DFT results

r²SCAN run on monoclinic Ca2P2Rh3 in C2/m finished: elastic stiffness constant C46 = -0.1 GPa
r²SCAN+rVV10 run on monoclinic AcCuS5U in C2/c finished: ΔE_hull = 150 meV/atom, E_coh = 5.12 eV/atom, ρ = 5.92 g/cc, heat of formation with spin-orbit effects included = -1.468 eV/atom